Calculated properties

Task: estimate the r2SCAN, with faces that a learned potential relaxed and DFT didn't result for BaSrPt2O6 (P21/c).
Answer: nanoparticle formation energy ΔEf at a size of 5 nm, using slab models relaxed only with a machine-learned interatomic potential -1.597 eV atom⁻¹

Task: estimate the r2SCAN, with faces that a learned potential relaxed and DFT didn't result for Co4NbTe4 (I4/m).
Answer: nanoparticle formation energy ΔEf at a size of 5 nm, using slab models relaxed only with a machine-learned interatomic potential -0.058 eV atom⁻¹

Q: What does r2SCAN, with faces that a learned potential relaxed and DFT didn't give for Sc3C2Cl (P63/mmc)?
A: The nanoparticle formation energy ΔEf at a size of 5 nm, using slab models relaxed only with a machine-learned interatomic potential is -1.036 eV atom⁻¹.

Q: What does r2SCAN+rVV10, with faces that a learned potential relaxed and DFT didn't give for Ta4AgSe2 (I4/mmm)?
A: The nanoparticle formation energy ΔEf at a size of 5 nm, using slab models relaxed only with a machine-learned interatomic potential is -0.152 eV atom⁻¹.